Simulation summary

Ba4Mg3Zn (P4/mmm), +2.4% (001) biaxial strain; HSE06; computed energy band gap: 0.00 eV